Calculations on neodymium iridate (Fd$\bar{3}$m, No. 227) with DFT (PBEsol) yield a bulk modulus of 211 GPa.

With r2SCAN+rVV10, we obtain for the Ca-Hg-In compound CaHg$_2$In (Fm$\bar{3}$m, No. 225) a density of 9.71 g/cm³, an energy above competing phases of -3 meV/atom, a cohesive energy of 2.05 eV/atom and a states at Fermi level of 0.41 per eV per atom.

Calculations on lanthanum copper magnesium sulfide (LaCuMgS$_3$) (Cmcm, No. 63) with DD-r2SCANH with spin-orbit coupling yield a computed band gap of 2.25 eV.

Calculations on rubidium yttrium scandium sulfide (Rb$_4$YSc$_3$S$_8$) (R$\bar{3}$m, No. 166) with DFT (r2SCAN) yield a computed band gap of 2.23 eV.

With HSE06, as a correction to r2SCAN+rVV10, we obtain for a (130)-oriented surface of Ba$_4$LaAsS$_4$ (I4/m, No. 87) an ionisation energy by HSE06 of 3.72 eV and an electron affinity by HSE06 at the most stable face of 2.31 eV.

With the study of a defect in HSE06 (with r2SCAN's lattice and size correction), we obtain for F on O's site in ScAlO3 (R-3) a F's donor level below the conduction-band bottom, by HSE06 of 0.65 eV and a defect's deepest level by HSE06, from the nearer band edge of 0.65 eV.

With r2SCAN+rVV10, we obtain for silver zinc indium selenide (AgZnInSe$_3$) (Cm, No. 8) a shear modulus of 17 GPa and a Young's modulus of 46 GPa.

Calculations on BaLaYSnOS (P4/mmm, No. 123) with r2SCAN+rVV10 yield an energy of formation of -2.25 eV/atom.